- BiScS3 (P21/m), (10-1) slab: r²SCAN+rVV10 (remark: on (10−1), nearest to S and Sc) energy barrier for H2S dissociation from the molecularly adsorbed state with the chosen functional 0.52 eV, transition-state energy for H2S dissociation with the trial's functional -0.26 eV, final-state energy EFS for H2S dissociation onto adjacent sites, with this calculation's XC functional -0.41 eV